First-principles data

r2SCAN+SOC run on BiInSe2 [C2/m] (remark: The undoped crystal's own electrons and holes change the coefficient by 10 μV/K or more up to 10²⁰ per cm³ at 300 K, up to 10²⁰ at 600 K and up to 10²⁰ at 900 K, and the second set's often at heavier doping and lower temperature too. Those values hang on the overlap, and on giving electrons and holes the same relaxation time. r2SCAN can close a real gap. HSE06 gives these bands no gap) finished: zero-doping Seebeck coefficient at room temperature in the third most conductive principal direction = -9 μV/K, zero-doping Seebeck coefficient at 600 K in the third most conductive principal direction = -26 μV/K, zero-doping Seebeck coefficient at 900 K in the third most conductive principal direction = -47 μV/K